- rutile SnO₂, (100) biaxial strain, ε = +1.5%: HSE06 unit-cell parameter c 3.236 angstrom, mass per unit volume 6.868 g/cm3, average nearest-neighbor distance 2.059 angstrom, minimum distance from Sn to its nearest neighbors 2.059 angstrom, maximum first-shell bond length around tin 2.074 angstrom, lattice strain Δd/d0 of the (100) planes -1.891 % [experimental value: unstrained SnO2 (rutile, P42/mnm): a = 4.737, c = 3.186 Å (298 K); unstrained SnO2 (tetragonal, P42/mnm): density = 6950 kg/m³ (293 K)]
- Ge₂Si₅C₅Sn₂ [R3m, no. 160]: PBEsol ΔHf 0.42 eV atom⁻¹